Computed values

rutile-phase TiO2, (101) film clamped to the lattice of SnO2, space group P1, the ideal rutile cell's axes by PBEsol on r2SCAN+rVV10 geometries (remark: this method missed its lab check) → high-frequency dielectric constant along a 6.37, electronic dielectric constant ε_∞ along b 6.37, cc component of the high-frequency dielectric tensor ε_∞ 8.32
disilicon dinitride oxide in No. 36, Ni_Si center, charge 0, spin 2, about C1 symmetry, nucleus: N with 2 Si at 1.69 Å and 1 Ni at 1.85 Å, 1.85 Å from the atom with the most spin by DD-PBE0 on HSE06 geometries → a_iso(¹⁴N) 10.2 MHz, nitrogen-14 anisotropic hyperfine parameter (A∥ − a)/2 -1.76 MHz, quadrupolar coupling constant C_Q for nitrogen-14 -1.27 MHz, Voronoi atomic spin population ρ 0.257 electrons
α-quartz germanium dioxide in No. 152, Hf_Ge-Hf_Ge complex, charge +1, spin 1/2, about C1 symmetry, nucleus: O with 1 Ge at 1.74 Å and 1 Hf at 1.94 Å, 2.54 Å from the atom with the most spin by hybrid DFT (HSE06) (remark: a lower, rearranged state exists) → p-orbital spin population in the atom's PAW sphere 0.087 electrons
c-indium oxide, Se_O center, net spin 1 μB at charge +5 and 0 μB at charge +4 by HISS (remark: it has rearranged away from the named sites; one charge is never the lowest (negative U); an unsure charge correction; the host also self-traps holes; such barriers missed their lab check, and real ones can be far lower) → classical barrier to hole trapping by the defect in charge state +4, from configuration-coordinate curves 0.07 eV, hole capture barrier from Marcus theory (initial charge state +4) 0.07 eV
N substituting for O near the a-Al2O3/a-InGa3Zn2O8 interface, 1.8 Å into the amorphous Al2O3 from interface 1, at a site bonded to 2 Al + 1 Ga by hybrid DFT (HSE06) (remark: one site in one model; this method missed its lab check) → (0/-1) charge transition level above the VBM of amorphous Al2O3 2.18 eV, depth of the (0/-1) defect level below the conduction band edge of amorphous Al2O3 3.26 eV
P-for-Si substitution at a Si dangling bond whose Si is back-bonded to two C and one N, near the nitrided SiO2/4H-SiC(11-20) interface, 0.7 Å into the 4H-SiC from interface 1 by DFT (r2SCAN) (remark: one site in one model; shallow levels aren't counted) → equilibrium charge state for E_F = E_VBM of 4H-SiC 1 e, stable charge state at the CBM of 4H-SiC 0.00 e
N out-diffusion at the Al/Rh-terminated RhAl(110) surface, the most weakly bound atom of an adsorbed layer of 5.3 N atoms/nm² (4 per cell), with the others left on the surface, from its most stable site up to 2.15 Å deep to that on the surface by rev-vdW-DF2 (remark: not checked against measurements; the highest saddle may be that of a move along the surface; not the effective barrier, as the route passes a lower minimum that would trap the atom) → saddle-point energy relative to the initial site, ZPE not included 0.55 eV
O vacancy near the amorphous Al2O3/amorphous SiO2 interface, 1.2 Å into the amorphous Al2O3 from interface 2 by TASK (remark: one site in one model; the same calculation in HSE06 missed its lab check) → (-1/-2) charge transition level above the VBM of amorphous Al2O3 4.97 eV
interstitial Mg in amorphous Zr41Si11N48, relaxed from the largest voids, mean over sites by DFT (r2SCAN) (remark: not checked against measurements; a learned potential made the glass; the glass settled further at some sites) → solution energy referenced to bulk Mg 0.21 eV
layered hexagonal (held flat) AlN with In on 8.33% of the cation sites and Y on 8.33% of the cation sites, stress-free, one quasi-random Al40In4Y4N48 cell by DFT (r2SCAN) (remark: not checked against measurements) → energy above the wurtzite phase 272.8 meV per formula unit
SiHCl3(a) → SiHCl2(a) + Cl(a) on Si-terminated NbSi2(10-12) predosed to a coverage of 5.2 I atoms/nm², 1.53 nm² cell by harmonic transition-state theory on optB88-vdW//rev-vdW-DF2 (remark: the same calculation in rev-vdW-DF2 missed its lab check on clean surfaces' barriers) → lg(k_rev/s⁻¹) at 300 °C, site-normalised, unit coverages -7.3, log10 of the reactive sticking probability at 300 °C, assuming no blocking by the layer -13.5
non-crystalline In–Ga–Zn oxide with [In]:[Ga]:[Zn] = 2:1:1, O atom (neighbours Ga at 1.85 Å (which has 4 O), Ga at 1.95 Å (4 O), In at 2.19 Å (6 O), Zn at 2.29 Å (4 O)), defect-free, quenched sample 8, 1 eV broadening, energy scale calibrated to ZnO's measured peak by r2SCAN with a full core hole (remark: such values missed their lab check; a learned potential made the glass) → E_onset (O K-edge, σ = 0.25 Mb) 532.64 eV, O K-edge XAS intensity-weighted average energy (IWAE, 528–548 eV) 538.64 eV, energy of the 1st of 2 peaks in the oxygen K-edge X-ray absorption spectrum 534.3 eV, hν at the 2nd of 2 O K-edge absorption maxima 540.0 eV